DFT results

rev-vdW-DF2 predicts that a SnS2/CuGaP2Se6 heterostructure (monolayer on polar monolayer) (√3×√3 overlayer rotated by 30° on a 1×1 polar layer strained to match it, the polar layer's out-of-plane polarization pointing into SnS2, which sits on the side holding the Cu) (remark: not checked against measurements) has an electrostatic potential jump across the slab, top minus bottom vacuum of 0.023 V. r2SCAN+rVV10 predicts that a monolayer of HfSe2 atop a polar In2S3 monolayer isostructural with α-In2Se3 (1×1 on 1×1 supercell, polar layer strained to match, polarization pointing away from HfSe2, which sits on the sixfold-coordinated side) (remark: not checked against measurements) has an electrostatic potential jump across the slab, top minus bottom vacuum of -1.615 V.